rev-vdW-DF2 with HSE06 band edges run on monoclinic ordered Sc0.125Al0.875N (Cm), La_Sc center, an ordered alloy, with the pure elements as reservoirs (remark: not checked against measurements) finished: formation energy with Fermi level in mid gap = 3.48 eV, most stable charge with Fermi level in mid gap = 0.00 e
DFT-HSE06 run on 2H-MoS2 (P6_3/mmc), C_Mo center, with the pure elements as reservoirs (remark: a hybrid suits this metal reservoir poorly; not checked against measurements) finished: formation energy with Fermi level in mid gap = 7.76 eV, most stable charge with Fermi level in mid gap = -1 e, formation energy with Fermi level at valence band top (charge 0) = 8.02 eV, formation energy with Fermi level at valence band top (charge -1) = 8.49 eV, formation energy with Fermi level at valence band top (charge -2) = 9.66 eV
rev-vdW-DF2 with HSE06 band edges run on tetragonal ordered Ge0.25Si0.75 (P-4m2), W_Ge center, an ordered alloy, with the pure elements as reservoirs (remark: not checked against measurements) finished: formation energy with Fermi level in mid gap = 3.64 eV, most stable charge with Fermi level in mid gap = 0.00 e
DFT-HSE06 run on zinc-blende InAs (F-43m), S on As's site, with the pure elements as reservoirs (remark: not checked against measurements) finished: formation energy with Fermi level in mid gap = -0.85 eV, most stable charge with Fermi level in mid gap = 1 e, formation energy with Fermi level at valence band top (charge +1) = -1.07 eV
DFT-HSE06 run on GaSb-I, Cu_Ga center, with the pure elements as reservoirs (remark: an unsure finite-size correction; not checked against measurements) finished: formation energy with Fermi level in mid gap = 0.98 eV, most stable charge with Fermi level in mid gap = -2 e, formation energy with Fermi level at valence band top (charge 0) = 1.37 eV, formation energy with Fermi level at valence band top (charge -1) = 1.52 eV, formation energy with Fermi level at valence band top (charge -2) = 1.85 eV
r2SCAN with HSE06 band edges run on periclase (MgO), Cu_Mg center, with the pure elements as reservoirs (remark: not checked against measurements) finished: formation energy with Fermi level in mid gap = 4.95 eV, most stable charge with Fermi level in mid gap = 0.00 e
rev-vdW-DF2 with HSE06 band edges run on fluorite CaF2, Zr_Ca center, with the pure elements as reservoirs (remark: not checked against measurements) finished: formation energy with Fermi level in mid gap = 0.22 eV, most stable charge with Fermi level in mid gap = 2 e
r2SCAN with HSE06 band edges run on rhombohedral YOF, As_F center, with the pure elements as reservoirs (remark: not checked against measurements) finished: formation energy with Fermi level in mid gap = 10.65 eV, most stable charge with Fermi level in mid gap = 1 e
DFT-HSE06 run on 2H-WSe2 (P6_3/mmc), Ga_W center, with the pure elements as reservoirs (remark: a hybrid suits this metal reservoir poorly; not checked against measurements) finished: formation energy with Fermi level in mid gap = 3.64 eV, most stable charge with Fermi level in mid gap = -1 e, formation energy with Fermi level at valence band top (charge 0) = 3.84 eV, formation energy with Fermi level at valence band top (charge -1) = 4.40 eV, formation energy with Fermi level at valence band top (charge -2) = 5.50 eV
DFT-HSE06 run on zinc-blende Ge0.5Si0.5, Li_Si center, with the pure elements as reservoirs (remark: not checked against measurements) finished: formation energy with Fermi level in mid gap = 2.35 eV, most stable charge with Fermi level in mid gap = -1 e, formation energy with Fermi level at valence band top (charge +1) = 2.50 eV, formation energy with Fermi level at valence band top (charge 0) = 2.55 eV, formation energy with Fermi level at valence band top (charge -1) = 2.90 eV, formation energy with Fermi level at valence band top (charge -2) = 3.57 eV
rev-vdW-DF2 with HSE06 band edges run on orthorhombic ordered Hf0.5Zr0.5O2 (Cmmm), Gd_Hf center, with the pure elements as reservoirs (remark: the guest's 4f shell is frozen; not checked against measurements) finished: formation energy with Fermi level in mid gap = 1.27 eV, most stable charge with Fermi level in mid gap = -1 e
DFT-HSE06 run on cubic Y2O3 (Ia-3), K_i center, with the pure elements as reservoirs (remark: a lower state may be missing; not checked against measurements) finished: formation energy with Fermi level in mid gap = 2.66 eV, most stable charge with Fermi level in mid gap = 1 e, formation energy with Fermi level at valence band top (charge +1) = -0.17 eV, formation energy with Fermi level at valence band top (charge 0) = 4.61 eV
rev-vdW-DF2 with HSE06 band edges run on rutile GeO2 (P4_2/mnm), B_i center, with the pure elements as reservoirs (remark: a lower state may be missing; an unsure finite-size correction; not checked against measurements) finished: formation energy with Fermi level in mid gap = -1.57 eV, most stable charge with Fermi level in mid gap = 3 e
r2SCAN with HSE06 band edges run on CuAu-ordered GaAlAs2 (P-4m2), Te on As's site, an ordered alloy, with the pure elements as reservoirs (remark: not checked against measurements) finished: formation energy with Fermi level in mid gap = 0.50 eV, most stable charge with Fermi level in mid gap = 1 e
r2SCAN with HSE06 band edges run on zinc-blende AlAs (F-43m), Ge on As's site, with the pure elements as reservoirs (remark: not checked against measurements) finished: formation energy with Fermi level in mid gap = 1.82 eV, most stable charge with Fermi level in mid gap = -1 e
DFT-HSE06 run on bixbyite In2O3 (Ia-3), interstitial Cu, with the pure elements as reservoirs (remark: a lower state may be missing; not checked against measurements) finished: formation energy with Fermi level in mid gap = 1.05 eV, most stable charge with Fermi level in mid gap = 2 e, formation energy with Fermi level at valence band top (charge +3) = -1.56 eV, formation energy with Fermi level at valence band top (charge +2) = -1.55 eV, formation energy with Fermi level at valence band top (charge +1) = -0.19 eV
rev-vdW-DF2 with HSE06 band edges run on anatase TiO2, H_i center, with the pure elements as reservoirs (remark: not checked against measurements) finished: formation energy with Fermi level in mid gap = -1.13 eV, most stable charge with Fermi level in mid gap = 1 e
DFT-HSE06 run on orthorhombic GeAsSe (Pnna), I_Se center, with the pure elements as reservoirs (remark: not checked against measurements) finished: formation energy with Fermi level in mid gap = 1.06 eV, most stable charge with Fermi level in mid gap = 1 e, formation energy with Fermi level at valence band top (charge +1) = -0.09 eV, formation energy with Fermi level at valence band top (charge -1) = 3.21 eV
r2SCAN with HSE06 band edges run on rhombohedral BaTiO3 (R3m), Cu on Ti's site, with the pure elements as reservoirs (remark: not checked against measurements) finished: formation energy with Fermi level in mid gap = 8.82 eV, most stable charge with Fermi level in mid gap = -2 e
DFT-HSE06 run on diamond cubic Si, N_Si center, with the pure elements as reservoirs (remark: not checked against measurements) finished: formation energy with Fermi level in mid gap = 1.89 eV, most stable charge with Fermi level in mid gap = 0.00 e, formation energy with Fermi level at valence band top (charge +1) = 1.51 eV, formation energy with Fermi level at valence band top (charge 0) = 1.89 eV, formation energy with Fermi level at valence band top (charge -1) = 2.81 eV
r2SCAN with HSE06 band edges run on HfSiO4 (I41/amd), Mo on Si's site, in the growth that favours it most, with chemical potentials relative to the elements of -2.09 eV for Mo and -5.05 eV for Si (remark: not checked against measurements) finished: formation energy with Fermi level in mid gap = 2.65 eV
r2SCAN+rVV10 with HSE06 band edges run on Ge4Se3S (P-1), B on S's site, an ordered alloy, with the pure elements as reservoirs (remark: not checked against measurements) finished: formation energy with Fermi level in mid gap = 3.33 eV, most stable charge with Fermi level in mid gap = -2 e
DFT-HSE06 run on macedonite (PbTiO3), Cl_i center, with the pure elements as reservoirs (remark: a lower state may be missing; the guest may have taken a host atom's site; not checked against measurements) finished: formation energy with Fermi level in mid gap = 2.66 eV, most stable charge with Fermi level in mid gap = -1 e, formation energy with Fermi level at valence band top (charge +1) = 1.91 eV, formation energy with Fermi level at valence band top (charge -1) = 4.24 eV
DFT-HSE06 run on LiNbO3-type LiTaO3, As_i center, with the pure elements as reservoirs (remark: a lower state may be missing; an unsure finite-size correction; not checked against measurements) finished: formation energy with Fermi level in mid gap = 1.32 eV, most stable charge with Fermi level in mid gap = 5 e, formation energy with Fermi level at valence band top (charge +5) = -12.40 eV